First-principles data

HSE12 gives the (110) face of WTiO4 in I4_1md, No. 109 (slab thickness = 9.5 Å) a work function Φ of 4.7 eV.
r2SCAN+SOC predicts that the (110) surface of Sc2SbTe in P4/mmm (14.5 Å film) has a work function Φ of 3.5 eV.
r²SCAN gives the (11-20) face of V2SiN2S2 in P-6m2, No. 187 (slab thickness = 4.5 Å) a work function Φ of 5.9 eV.
r²SCAN gives the (11-20) surface of VTi3C3N in R3m (6.0 Å film) a work function Φ of 3.7 eV.
r2SCAN+rVV10 gives the (101) surface of TiPtAu in P4/nmm (9.3 Å film) a work function Φ of 5.0 eV.
GGA-PBEsol predicts that the (11-20) surface of Sc2SbS in R3m (3.7 Å film) has a work function Φ of 4.1 eV.
OFR2 gives a (100) film of TiPdNiAu (around 8 angstroms thick, outermost gold swapped out for cadmium) a work function Φ of 4.3 eV.
r²SCAN gives the (010) surface of La2NiAgZn in P21/m (6.7 Å film) a work function Φ of 3.1 eV.
HISS predicts that the (110) face of GdPtSi in I4_1md, No. 109 (slab thickness = 4.3 Å) has a work function Φ of 3.6 eV.
DFT-LDA predicts that a (0001) film of Fe2Co3 (t_film ≈ 10 Å, surface ∥ parent {111}_cubic, outermost Fe → Ru) (remark: doubtful) has a work function Φ of 5.6 eV.
WC gives a (11-20) film of Ba2AgSi (about 9 Å thick (on the ordered crystal's own axes)) a work function Φ of 2.5 eV.
HSE predicts that the (10-11) surface of AuAg4 in R-3m (9.9 Å film) has a work function Φ of 4.3 eV.
GGA-PBEsol gives the (100) face of Hf4RhPd in Cmmm, No. 65 (slab thickness = 4.6 Å) a work function Φ of 4.0 eV.
HSE gives the (0001) face of Sc4IrNi2 in R-3m, No. 166 (slab thickness = 7.2 Å) a work function Φ of 2.8 eV.
GGA-PBEsol gives the (100) face of LaPt2Zn4 in P4_2/mnm, No. 136 (slab thickness = 11.3 Å) a work function Φ of 4.2 eV.
GGA-PBEsol gives Ge substituting for As in a sheet of AsP (25% Ge) (remark: doubtful) a work function Φ of 5.0 eV.